DFT results

We ran LAK ΔSCF on r²SCAN geometries on a Zn atom (neighbours O at 1.95, 1.96 and 2.03 Å; H at 1.70 Å; nearest metal Zn at 2.68 Å; 1.7 Å from the defect) at interstitial H (charge -1; as H on metal; nearest metals Zn at 1.7 Å, In at 1.9 Å, Zn at 2.5 Å, In at 2.9 Å and Zn at 3.2 Å) in non-crystalline In–Ga–Zn oxide with [In]:[Ga]:[Zn] = 1:1:4 (remark: not checked against measurements; a learned potential made the glass; usually not the lowest form at this charge; without the cell's charged background, about 0.2 eV higher per unit of positive charge) and found that its XPS chemical shift ΔE_b of the Zn 2p level relative to its mean in the defect-free film is 0.47 eV. We ran r²SCAN ΔSCF on a Zn atom (neighbours O at 1.80, 1.87 and 2.01 Å; nearest metal In at 2.81 Å; 2.45 Å from the defect) at an O vacancy (charge +2; the missing O was bonded to 3 In and 1 Zn; nearest metals In at 2.1 Å, In at 2.2 Å, Zn at 2.4 Å, In at 2.8 Å and Zn at 3.5 Å) in non-crystalline In–Ga–Zn oxide with [In]:[Ga]:[Zn] = 1:1:2 (remark: not checked against measurements; a learned potential made the glass; includes a lasting rearrangement of the glass; without the cell's charged background, about 0.2 eV higher per unit of positive charge) and found that its XPS chemical shift ΔE_b of the Zn 2p level relative to its mean in the defect-free film is 0.64 eV.